Computed values

Pd2Cu3Hg2 (space group I4mm) by r²SCAN => magnetic moment 0.00 μB per atom
VTaSi (space group Pnma) by r²SCAN => magnetic moment 0.00 μB per atom